Simulation summary

C on Si's site near the interface of nitrided SiO2 on 4H-SiC(11-20), 2.3 Å into the 4H-SiC from interface 2, at a site bonded to 3 C + 1 N
functional: HSE06 hybrid DFT
remark: one site in one model
net spin moment of the cell at charge -2: 0.00 Bohr magnetons
shortest bond distance from the C atom, to a neighboring C, charge state -2: 1.593 angstrom
IAO charge on the carbon atom (q = -2): -0.25 e

Ga on Hf's site near the interface of amorphous HfO2 on amorphous InGaZn4O7, 6.1 Å into the amorphous HfO2 from interface 1, at a site bonded to 7 O
functional: HSE06 hybrid DFT
remark: one site in one model
net spin moment of the cell at charge -1: 0.00 Bohr magnetons
Ga–O bond length, the shortest bond of the Ga atom, in charge state -1: 1.871 angstrom
IAO charge on the gallium atom (q = -1): 1.03 e

substitutional Ti on the Mo site next to Te vacancy in freestanding 2H-MoTe2 monolayer
functional: HSE06 hybrid DFT
remark: the spin is unsure; such sites, shapes and spins missed their lab check
net magnetic moment from spin at q = +1: 3 Bohr magnetons

O vacancy with 2 of its neighboring O swapped for 2 N, near the a-Al2O3/a-InGaZnO4 interface, z = 0.6 Å into amorphous Al2O3, with z = 0 at interface 1
functional: HSE06 hybrid DFT
remark: one site in one model
net spin moment of the cell at charge +2: 0.00 Bohr magnetons

interstitial H atom in the vicinity of the a-SiO2/a-InGaZnO4 interface, depth of 0.6 Å in amorphous InGaZnO4 from interface 2, 1 O neighbor(s) in charge state +1, 1 O neighbor(s) in charge state -1
functional: HSE06 hybrid DFT
remark: one site in one model
net spin moment of the cell at charge 0: 1 Bohr magnetons
H–Zn bond length, the shortest bond of the H atom, in charge state 0: 1.943 angstrom
IAO charge on the hydrogen atom (q = 0): -0.06 e
Hirshfeld spin on the main spin-bearing atom, H, q = 0: 0.50 Bohr magnetons

SiO2 on pseudomorphic Si0.75Ge0.25(001) with the in-plane lattice constant of Si, Si dangling bond (backed by two Si and one Ge, a centre of the Pb family) near the interface, 0.9 Å deep in Si0.75Ge0.25, measured from interface 1
functional: HSE06 hybrid DFT
remark: one site in one model
net spin moment of the cell at charge +1: 0.00 Bohr magnetons
shortest bond distance from the Si atom, to a neighboring Si, charge state +1: 2.282 angstrom
IAO charge on the silicon atom (q = +1): 0.16 e

F_S in free-standing monolayer 1T-PtS2
functional: HSE06 hybrid DFT
remark: such sites, shapes and spins missed their lab check
net magnetic moment from spin at q = +1: 0.0 Bohr magnetons
d(F–Pt) to the nearest neighbour at q = +1: 2.26 angstrom
Bader (QTAIM) charge of the F atom, q = +1: -0.67 e
net magnetic moment from spin at q = 0: 1 Bohr magnetons
d(F–Pt) to the nearest neighbour at q = 0: 2.16 angstrom
Bader (QTAIM) charge of the F atom, q = 0: -0.66 e

(001) silicon with a Si4O5N2 overlayer, Si dangling bond (backed by three Si, a centre of the Pb family) near the interface, located in Si, interface 1 at a distance of 0.9 Å
functional: HSE06 hybrid DFT
remark: one site in one model
net spin moment of the cell at charge -1: 0.00 Bohr magnetons
shortest bond distance from the Si atom, to a neighboring Si, charge state -1: 2.302 angstrom
IAO charge on the silicon atom (q = -1): -0.41 e

niobium atom replacing sulfur in a free-standing 2H-WS2 monolayer
functional: HSE06 hybrid DFT
remark: such sites, shapes and spins missed their lab check
net magnetic moment from spin at q = -1: 2 Bohr magnetons
d(Nb–W) to the nearest neighbour at q = -1: 2.63 angstrom
Bader (QTAIM) charge of the Nb atom, q = -1: 0.82 e

free-standing single layer of 1T-SnS2 with one adsorbed chlorine atom
functional: HSE06 hybrid DFT
remark: such sites, shapes and spins missed their lab check
net magnetic moment from spin at q = +1: 0.0 Bohr magnetons
d(Cl–S) to the nearest neighbour at q = +1: 1.99 angstrom
Δz of Cl above the outermost atomic plane (q = +1): 1.95 angstrom
Bader (QTAIM) charge of the Cl atom, q = +1: -0.16 e
net magnetic moment from spin at q = 0: 1 Bohr magnetons
d(Cl–S) to the nearest neighbour at q = 0: 2.42 angstrom

H atom in an interstitial position near the boundary between monoclinic HfO2(001) and amorphous SiO2, 1.6 Å from interface 1 in a-SiO2, bonded to 1 O for q = +1 and to 1 Si for q = -1
functional: HSE06 hybrid DFT
remark: one site in one model
net spin moment of the cell at charge -1: 0.00 Bohr magnetons
H–Si bond length, the shortest bond of the H atom, in charge state -1: 1.44 angstrom
IAO charge on the hydrogen atom (q = -1): -0.13 e

O vacancy with added N near the amorphous Al2O3/amorphous In3GaZn2O8 interface, z = 6.7 Å into amorphous In3GaZn2O8, with z = 0 at interface 2
functional: HSE06 hybrid DFT
remark: one site in one model
net spin moment of the cell at charge +1: 0.00 Bohr magnetons
N–O bond length, the shortest bond of the N atom, in charge state +1: 1.469 angstrom
IAO charge on the nitrogen atom (q = +1): -0.56 e

complex of Ta_Mo and a nearby H adatom in unsupported monolayer 2H-MoS2
functional: HSE06 hybrid DFT
remark: the same atoms are lower as another defect; such sites, shapes and spins missed their lab check
net magnetic moment from spin at q = -1: 1 Bohr magnetons
d(Ta–S) to the nearest neighbour at q = -1: 2.43 angstrom
Bader (QTAIM) charge of the Ta atom, q = -1: 1.87 e
d(H–S) to the nearest neighbour at q = -1: 1.38 angstrom
Δz of H above the outermost atomic plane (q = -1): 1.09 angstrom
Bader (QTAIM) charge of the H atom, q = -1: 0.02 e

substitutional point defect Be_B in an unsupported h-BN monolayer
functional: HSE06 hybrid DFT
remark: such sites, shapes and spins missed their lab check
net magnetic moment from spin at q = -1: 0.0 Bohr magnetons
d(Be–N) to the nearest neighbour at q = -1: 1.55 angstrom
Bader (QTAIM) charge of the Be atom, q = -1: 1.70 e

O adatom on a freestanding GaSe monolayer
functional: HSE06 hybrid DFT
remark: the same atoms are lower as another defect; such sites, shapes and spins missed their lab check
net magnetic moment from spin at q = 0: 0.0 Bohr magnetons
d(O–Se) to the nearest neighbour at q = 0: 1.74 angstrom
Δz of O above the outermost atomic plane (q = 0): 0.34 angstrom
Bader (QTAIM) charge of the O atom, q = 0: -1.15 e
net magnetic moment from spin at q = -1: 1 Bohr magnetons
d(O–Se) to the nearest neighbour at q = -1: 1.75 angstrom

substitutional Bi on the Se site in a freestanding puckered SnSe monolayer
functional: HSE06 hybrid DFT
remark: such sites, shapes and spins missed their lab check
net magnetic moment from spin at q = +2: 1 Bohr magnetons
d(Bi–Sn) to the nearest neighbour at q = +2: 2.98 angstrom
Bader (QTAIM) charge of the Bi atom, q = +2: -0.05 e
net magnetic moment from spin at q = +1: 0.0 Bohr magnetons
d(Bi–Sn) to the nearest neighbour at q = +1: 2.96 angstrom
Bader (QTAIM) charge of the Bi atom, q = +1: -0.23 e

H atom at an interstitial site inside a suspended 2H-MoSe2 monolayer
functional: HSE06 hybrid DFT
remark: such sites, shapes and spins missed their lab check
net magnetic moment from spin at q = +1: 0.0 Bohr magnetons
d(H–Mo) to the nearest neighbour at q = +1: 1.90 angstrom
Bader (QTAIM) charge of the H atom, q = +1: -0.34 e
net magnetic moment from spin at q = 0: 1 Bohr magnetons
d(H–Mo) to the nearest neighbour at q = 0: 1.84 angstrom
Bader (QTAIM) charge of the H atom, q = 0: -0.28 e

an N dangling bond (backed by two Si and one Ga) with added H near the interface of Si3N4 on the polar faces of GaN, 1.4 Å into the amorphous Si3N4 from interface 1, the Ga face, (0001), of GaN against Si3N4
functional: HSE06 hybrid DFT
remark: one site in one model
net spin moment of the cell at charge 0: 0.00 Bohr magnetons

O vacancy decorated with 2 H atoms near the amorphous Al2O3/amorphous InGaZn4O7 interface, z = 0.2 Å into amorphous InGaZn4O7, with z = 0 at interface 2
functional: HSE06 hybrid DFT
remark: one site in one model; the passivant doesn't stay bonded at the defect
net spin moment of the cell at charge +4: 0.00 Bohr magnetons

V_O–2H complex near the a-Al2O3/bixbyite In2O3(001) interface, z = 5.2 Å into amorphous Al2O3, with z = 0 at interface 1
functional: HSE06 hybrid DFT
remark: one site in one model; the passivant doesn't stay bonded at the defect
net spin moment of the cell at charge +4: 0.00 Bohr magnetons

an O vacancy near the interface of orthorhombic Hf0.5Zr0.5O2(100) on amorphous SiO2, 0.3 Å into the orthorhombic Hf0.5Zr0.5O2 from interface 2, at a site bonded to 1 Hf + 1 Si + 1 Zr
functional: HSE06 hybrid DFT
remark: one site in one model
net spin moment of the cell at charge 0: 0.00 Bohr magnetons
shortest Si-Hf internuclear distance across the vacancy with the defect in charge state 0: 2.99 angstrom

O vacancy with added N near the amorphous Al2O3/amorphous InGa3Zn2O8 interface, z = 0.4 Å into amorphous Al2O3, with z = 0 at interface 2
functional: HSE06 hybrid DFT
remark: one site in one model
net spin moment of the cell at charge +3: 2 Bohr magnetons
N–O bond length, the shortest bond of the N atom, in charge state +3: 1.22 angstrom
IAO charge on the nitrogen atom (q = +3): -0.14 e
Hirshfeld spin on the main spin-bearing atom, N, q = +3: 1.00 Bohr magnetons

near-interface O vacancy in Al2O3/GaN(0001), Al2O3/GaN interface #1 (Ga-polar, (0001)), 3.1 Å on the amorphous Al2O3 side, bonded to 3 Al
functional: HSE06 hybrid DFT
remark: one site in one model
net spin moment of the cell at charge +2: 0.00 Bohr magnetons
R_min(Al-Al) across the vacancy (charge +2): 3.98 angstrom

free-standing 2H-WSe2 monolayer with an adsorbed S atom
functional: HSE06 hybrid DFT
remark: the same atoms are lower as another defect; such sites, shapes and spins missed their lab check
net magnetic moment from spin at q = 0: 0.0 Bohr magnetons
d(S–Se) to the nearest neighbour at q = 0: 2.09 angstrom
Δz of S above the outermost atomic plane (q = 0): 2.00 angstrom
Bader (QTAIM) charge of the S atom, q = 0: -0.41 e
net magnetic moment from spin at q = -1: 1 Bohr magnetons
d(S–Se) to the nearest neighbour at q = -1: 2.16 angstrom

a Si vacancy near the interface of SiO2 on Si(110), 1.0 Å into the Si from interface 1, at a site bonded to 1 O + 3 Si
functional: HSE06 hybrid DFT
remark: one site in one model
net spin moment of the cell at charge -1: 1 Bohr magnetons
shortest O-Si internuclear distance across the vacancy with the defect in charge state -1: 1.67 angstrom
Hirshfeld spin on the main spin-bearing atom, Si, q = -1: 0.43 Bohr magnetons

V_O defect in the interface region of a-Al2O3 on a-SiO2, z = 1.2 Å into a-Al2O3 (z = 0 at interface 2), bonding neighbors: 2 Al
functional: HSE06 hybrid DFT
remark: one site in one model
net spin moment of the cell at charge +1: 1 Bohr magnetons
R_min(Al-Al) across the vacancy (charge +1): 3.13 angstrom
Hirshfeld spin on the main spin-bearing atom, Al, q = +1: 0.36 Bohr magnetons

V_O defect in the interface region of a-HfO2 on a-In3GaZn2O8, d = 0.7 Å from interface 2 into a-In3GaZn2O8, first shell 1 Hf / 3 In
functional: HSE06 hybrid DFT
remark: one site in one model
net spin moment of the cell at charge 0: 0.00 Bohr magnetons
R_min(In-In) across the vacancy (charge 0): 3.29 angstrom

Mo on Se's site in free-standing monolayer MoSSe (Janus 2H)
functional: HSE06 hybrid DFT
remark: such sites, shapes and spins missed their lab check
net magnetic moment from spin at q = +1: 1 Bohr magnetons
net magnetic moment from spin at q = 0: 2 Bohr magnetons
net magnetic moment from spin at q = -1: 3 Bohr magnetons

V_O defect in the interface region of a-HfO2 on a-InGaZnO4, z = 1.8 Å into a-HfO2 (z = 0 at interface 1), bonding neighbors: 3 Hf
functional: HSE06 hybrid DFT
remark: one site in one model
net spin moment of the cell at charge +2: 0.00 Bohr magnetons
R_min(Hf-Hf) across the vacancy (charge +2): 3.65 angstrom

a Si dangling bond (backed by one Ge, one O and one Si) with As in place of the Si near the interface of HfO2/SiO2 on Si0.75Ge0.25(001) strained to Si, 0.6 Å into the Si0.75Ge0.25 from interface 1, the upper (001) face of Si0.75Ge0.25 against SiO2
functional: HSE06 hybrid DFT
remark: one site in one model
net spin moment of the cell at charge -2: 0.00 Bohr magnetons
As–Si bond length, the shortest bond of the As atom, in charge state -2: 2.31 angstrom
IAO charge on the arsenic atom (q = -2): -0.39 e

regular As-As bond near the Al2O3/As-terminated In0.5Ga0.5As(001) interface, 1.2 Å into the In0.5Ga0.5As from interface 1, the upper As-terminated (001) face of In0.5Ga0.5As against Al2O3, at a site bonded to 1 As + 1 Ga + 1 In
functional: HSE06 hybrid DFT
remark: one site in one model
net spin moment of the cell at charge +2: 0.00 Bohr magnetons
R_min(As-As) across the vacancy (charge +2): 4.30 angstrom

Si dangling bond (backed by two N and one O) with As in place of the Si near the interface of SiO2 on Si3N4, z = 0.7 Å into amorphous Si3N4, with z = 0 at interface 2
functional: HSE06 hybrid DFT
remark: one site in one model
net spin moment of the cell at charge 0: 0.00 Bohr magnetons
As–O bond length, the shortest bond of the As atom, in charge state 0: 1.798 angstrom
IAO charge on the arsenic atom (q = 0): 1.13 e